We ran LAK on r2SCAN geometries on an In atom (bonded to 6 O at 2.10 to 2.30 Å) in amorphous In-Ga oxide (In:Ga = 2:1) (defect-free, quenched sample 5) (remark: such values missed their lab check, which had only other elements; a learned potential made the glass) and found that its quadrupole coupling C_Q of ¹¹⁵In is -147 MHz.
When an In atom (neighbours O at 2.08, 2.09, 2.17, 2.20, 2.25 and 2.42 Å; nearest metal In at 3.07 Å; 2.6 Å from the defect) at interstitial H (charge +1; as a hydroxyl; nearest metals In at 2.5 Å, In at 2.6 Å, In at 2.7 Å, In at 2.8 Å and In at 2.9 Å) in amorphous In2O3 is calculated with HSE06 on r2SCAN geometries (remark: such values missed their lab check, which had only other elements; a learned potential made the glass), the quadrupole coupling C_Q of ¹¹⁵In is 282 MHz and the field-gradient asymmetry η is 0.81.